Simulation summary

* Ni1 Pt1 Si2 (Pmc2_1): PBEsol (remark: without LO-TO splitting) top optical phonon 409 cm-1
* Al1 H6 La1 (R-3m), +1% (0001) biaxial strain: PBEsol (remark: without LO-TO splitting) top optical phonon 1599 cm-1
* Co2 Th1 (P6/mmm): PET-OMat-S (machine-learned potential) (remark: without LO-TO splitting) top optical phonon 234 cm-1
* alpha-SnO (P4/nmm), -1.2% biaxial strain in the (001) plane: optB88-vdW (remark: doubtful: the pseudopotential, basis or grid may have caused an error; without LO-TO splitting) top optical phonon 448 cm-1
* B1 TiC: r2SCAN (remark: without LO-TO splitting) top optical phonon 507 cm-1
* AlB2-type YB2 (P6/mmm), -1% (0001) biaxial strain: PBE (remark: without LO-TO splitting) top optical phonon 630 cm-1
* Y5Bi3 (P63/mcm): PET-OMAD-S (machine-learned potential) (remark: without LO-TO splitting) top optical phonon 204 cm-1
* Al2 B4 N5 P1 (Amm2): PET-MAD-S 1.6+D3(BJ) (machine-learned potential) (remark: without LO-TO splitting) top optical phonon 1689 cm-1